Simulation summary

compound & space group & case & theory & remark & result \\
\hline
BiSbTe$_2$Se & R3m & 2D sheet, 3L & LDA+SOC & doubtful: it includes the strain energy of another functional's geometry & energy of cleavage 0.39 J m⁻² \\
MoP$_4$(001) surface & C2/c & film 5.4 angstroms in thickness & PBEsol & - & electronic density of states near the Fermi level (within about 0.2 eV) 0.355 states/eV per atom \\
MnCo$_2$(0001) surface & P$\bar{3}$m1 & film 5.9 angstroms in thickness & r2SCAN & doubtful & electronic density of states near the Fermi level (within about 0.2 eV) 1.373 states/eV per atom \\
TaW$_3$Si$_8$ & Fmmm & Bi substitutional on Si (Bi$_{Si}$) (next to 5 Si, 1 Ta and 4 W), sublattice concentration 1/16 & PBE & - & unit cell dimension a 6.575 Å; b lattice parameter 6.568 Å; length of lattice vector c 16.11 Å; average bond length at the dopant site (10 nearest neighbors) 2.785 Å; change in average atomic volume 4.115 % \\
LiNiO$_2$(001) surface & I4$_1$/amd & film 6.3 angstroms in thickness & PBEsol & doubtful: it includes the strain energy of another functional's geometry & surface formation energy 1.46 J m⁻² \\
CaN$_2$(100) surface & I4/mmm & film 8.9 angstroms in thickness & PBEsol & - & surface formation energy 0.67 J m⁻² \\
L10 NiPt(110) surface & - & film 13.3 angstroms in thickness & vdW-DF-cx & - & electronic density of states near the Fermi level (within about 0.2 eV) 1.617 states/eV per atom; spin polarisation near the Fermi level -46.96 %; highest spin magnetic moment among all atomic sites 0.775 μ_B \\
Hf$_2$ZrSnS$_8$ & P2/m & Ta substitutional on Hf (Ta$_{Hf}$) (site 2 of 2), sublattice concentration 1/4 & PBE+D3(BJ) & - & calculated occupied-unoccupied gap 0.000 eV \\